First-principles data

| compound | space group | method | result |
|---|---|---|---|
| La₄AsN₂ | Cmcm | r2SCAN | N NQCC (absolute value) 0.766 MHz; N NQR frequency ν_NQR (highest line) 0.586 MHz |
| USc₃Li₃Se₈ | R-3m | r2SCAN | Sc NQCC (absolute value) 2.97 MHz; Sc NQR frequency ν_NQR (highest line) 0.618 MHz |
| Mn₇Zr₄Ge₆ | Im-3m | r2SCAN | Ge NQCC (absolute value) 22.3 MHz; Ge NQR frequency ν_NQR (highest line) 3.71 MHz |
| NbKOBr₂Cl₂ | C2 | r²SCAN+rVV10 | Nb NQCC (absolute value) 102 MHz; Nb NQR frequency ν_NQR (highest line) 17.0 MHz; O-site Vzz -1.79 ×10²¹ V/m²; EFG asymmetry parameter η at the O site 0.38; O NQCC (absolute value) 1.11 MHz; O NQR frequency ν_NQR (highest line) 0.323 MHz |